rev-vdW-DF2 gives HI on Al-terminated D0₂₃-ZrAl₃(110) (remark: this method missed its lab check; some starts fell apart, so it may be short-lived) an adsorption energy (negative values indicate binding) of -0.38 eV.
ωB97M-V/SMD//B3LYP-D4 predicts that the aqueous cleavage of the Si-N bond of SiF3-NHSiH3 (a cluster model of silicon nitride) by HF (no further explicit waters, etchant at 1 mol/L, associative path) (remark: this method missed its lab check; the change with temperature is unreliable; ωB97M-V's Si-N barriers are far below those from measured etch rates) has an activation free energy at 80 °C (largest rise from the reactants or any earlier minimum) of 88.7 kJ/mol and a per-bond log10 TST rate (rate in s⁻¹) for 1 M etchant at T = 80 °C of -0.2.
r2SCAN+rVV10 gives a surface Zr atom (bonded to 5 O, and to O of the adsorbate; 1.2 Å below the adsorbate-free surface's top heavy atom) beside intact adsorbed CF3COOH on monoclinic ZrO₂(-111) hydroxylated to 4.5 bridged OH groups/nm² (coverage 0.75 per nm²) (remark: at best metastable, as a reacted form is lower; a bond of the surface opens) a distance from Zr to its nearest bonded O neighbour of 2.04 Å, a largest bond length d(Zr–O) of 2.31 Å and a distance from surface Zr to the bonded O atom of the adsorbate of 2.14 Å.
r²SCAN predicts that a Ga atom (bonded to 4 O; 3.14 Å from the defect) at an O vacancy holding one H (charge -1; as H on metal; the missing O was bonded to 2 In, 1 Ga and 1 Zn; nearest metals Ga at 1.6 Å, In at 2.1 Å, In at 2.2 Å, Zn at 2.9 Å and Zn at 3.0 Å) in amorphous indium gallium zinc oxide with an atomic ratio of In:Ga:Zn = 3:2:1 (remark: such values missed their lab check; a learned potential made the glass; it may ionize in a larger cell; metals trap two of the electrons, and in HSE06 such forms are almost never as stable as charge +1) has a ⁷¹Ga quadrupole coupling constant (C_Q) of 15.2 MHz and a quadrupolar asymmetry parameter η_Q of 0.20.